First-principles data

vdW-DF2 gives SiH2(NEt2)2 adsorbed on Ru(0001), with a quarter layer of O in hcp hollows (2×2) (intact molecule, surface coverage 0.57 nm^-2) (remark: partly dissociated, with a bond stretched by over 18%; at best metastable, as a reacted form is lower in r2SCAN+rVV10; a bond of the surface opens) a shortest adsorbate–surface Si–Ru distance of 2.38 angstrom. rev-vdW-DF2 predicts that the cyclo[C(CH2CH3)(SiH)CHCHCHCH] ring on the Ru/Si termination of CsCl-type RuSi(110) has a shortest Si-Ru distance (adsorbate Si, surface Ru) of 2.44 angstrom, a shortest Si_ads–Si_surf distance of 2.57 angstrom, a shortest C-Ru distance (adsorbate C, surface Ru) of 2.27 angstrom, a longest C-C bond length in the adsorbate of 1.57 angstrom, a carbon–silicon bond length in the adsorbate of 1.99 angstrom and a silicon–hydrogen bond length in the adsorbate of 1.50 angstrom.